crystal; case; method; remark; net Bader charge on the adsorbate [e]; work function change on adsorption [eV]; highest harmonic wavenumber of the adsorbate [cm-1]
Rh(cod)Cp adsorbed on Rh(211) precovered with 7.3 CO per nm²; 1.78 nm² cell, cod: 1,5-cyclooctadiene; rev-vdW-DF2; -; 0.67; -1.32; 3127
atomic O coadsorbed with 3.0 preadsorbed (CH3)3CN per nm² on Mo(321); 1.67 nm² cell; rev-vdW-DF2; "the layer has a lower arrangement that the search missed; the search may have missed a lower arrangement of the layer"; -1.09; -0.05; 521